Q: What does r2SCAN+U give for Li$_{2}$Ba$_{3}$UO$_{6}$ (space group C2/m, No. 12)?
A: The average partial charge on lithium by Bader partitioning is 0.87 e, the average partial charge on barium by Bader partitioning is 1.35 e, the average partial charge on uranium by Bader partitioning is 2.69 e and the average partial charge on oxygen by Bader partitioning is -1.41 e.

Task: estimate the r²SCAN result for LaY$_{2}$Zn$_{4}$Si$_{4}$ (space group Immm, No. 71).
Answer: average partial charge on lanthanum by Bader partitioning 1.40 e, average partial charge on yttrium by Bader partitioning 1.66 e, average partial charge on zinc by Bader partitioning -0.27 e and average partial charge on silicon by Bader partitioning -0.91 e

Q: What does r2SCAN+U give for Ba$_{2}$Sr$_{6}$Cu$_{3}$Co$_{5}$O$_{24}$ (space group P2, No. 3)?
A: The average partial charge on barium by Bader partitioning is 1.58 e, the average partial charge on strontium by Bader partitioning is 1.64 e, the average partial charge on copper by Bader partitioning is 1.41 e, the average partial charge on cobalt by Bader partitioning is 1.75 e and the average partial charge on oxygen by Bader partitioning is -1.08 e.

Task: estimate the r2SCAN+rVV10 result for In$_{4}$As$_{3}$Te (space group I$\bar{4}$2m, No. 121).
Answer: average partial charge on indium by Bader partitioning 0.75 e, average partial charge on arsenic by Bader partitioning -0.78 e and average partial charge on tellurium by Bader partitioning -0.67 e

Task: estimate the r2SCAN+rVV10 result for K$_{2}$BiSbS$_{4}$ (space group P2/m, No. 10).
Answer: average partial charge on potassium by Bader partitioning 0.80 e, average partial charge on bismuth by Bader partitioning 1.38 e, average partial charge on antimony by Bader partitioning 1.30 e and average partial charge on sulfur by Bader partitioning -1.07 e

Q: What does r2SCAN+rVV10 give for Na$_{3}$YSb$_{2}$Te$_{6}$ (space group C2/m, No. 12)?
A: The average partial charge on sodium by Bader partitioning is 0.85 e, the average partial charge on yttrium by Bader partitioning is 1.86 e, the average partial charge on antimony by Bader partitioning is 0.74 e and the average partial charge on tellurium by Bader partitioning is -0.98 e.

Q: What does r²SCAN give for AgNbF6 (space group R-3)?
A: The average partial charge on silver by Bader partitioning is 0.88 e, the average partial charge on niobium by Bader partitioning is 3.15 e and the average partial charge on fluorine by Bader partitioning is -0.67 e.

Q: What does r²SCAN give for YNiPtGa (space group P6$_{3}$mc, No. 186)?
A: The average partial charge on yttrium by Bader partitioning is 1.76 e, the average partial charge on nickel by Bader partitioning is -0.49 e, the average partial charge on platinum by Bader partitioning is -1.53 e and the average partial charge on gallium by Bader partitioning is 0.25 e.

Q: What does r²SCAN give for SrMnHf$_{2}$N$_{4}$ (space group Cmcm, No. 63)?
A: The average partial charge on strontium by Bader partitioning is 1.46 e, the average partial charge on manganese by Bader partitioning is 1.14 e, the average partial charge on hafnium by Bader partitioning is 2.33 e and the average partial charge on nitrogen by Bader partitioning is -1.81 e.

Q: What does r2SCAN+rVV10 give for Cs3CdBr6 (space group Cmc21)?
A: The average partial charge on cesium by Bader partitioning is 0.86 e, the average partial charge on cadmium by Bader partitioning is 1.01 e and the average partial charge on bromine by Bader partitioning is -0.60 e.

Task: estimate the r2SCAN+rVV10 result for Bi$_{8}$Te$_{9}$ (space group R$\bar{3}$m, No. 166).
Answer: average partial charge on bismuth by Bader partitioning 0.59 e and average partial charge on tellurium by Bader partitioning -0.52 e

Q: What does r²SCAN give for AgAlSnS$_{4}$ (space group Imma, No. 74)?
A: The average partial charge on silver by Bader partitioning is 0.45 e, the average partial charge on aluminum by Bader partitioning is 2.35 e, the average partial charge on tin by Bader partitioning is 1.70 e and the average partial charge on sulfur by Bader partitioning is -1.12 e.

Task: estimate the r2SCAN+U result for Sr$_{2}$NiTeO$_{6}$ (space group P2$_{1}$/c, No. 14).
Answer: average partial charge on strontium by Bader partitioning 1.64 e, average partial charge on nickel by Bader partitioning 1.40 e, average partial charge on tellurium by Bader partitioning 3.42 e and average partial charge on oxygen by Bader partitioning -1.35 e

Q: What does r2SCAN+rVV10 give for LiLuP$_{2}$S$_{6}$ (space group C2/c, No. 15)?
A: The average partial charge on lithium by Bader partitioning is 0.91 e, the average partial charge on lutetium by Bader partitioning is 2.00 e, the average partial charge on phosphorus by Bader partitioning is 1.27 e and the average partial charge on sulfur by Bader partitioning is -0.91 e.

Task: estimate the r2SCAN+rVV10 result for RbIn$_{2}$TaCl$_{8}$ (space group P2/m, No. 10).
Answer: average partial charge on rubidium by Bader partitioning 0.88 e, average partial charge on indium by Bader partitioning 0.85 e, average partial charge on tantalum by Bader partitioning 2.55 e and average partial charge on chlorine by Bader partitioning -0.64 e

Q: What does r²SCAN give for Ba$_{3}$Ag$_{2}$Zn$_{4}$ (space group C2/m, No. 12)?
A: The average partial charge on barium by Bader partitioning is 1.19 e, the average partial charge on silver by Bader partitioning is -0.83 e and the average partial charge on zinc by Bader partitioning is -0.48 e.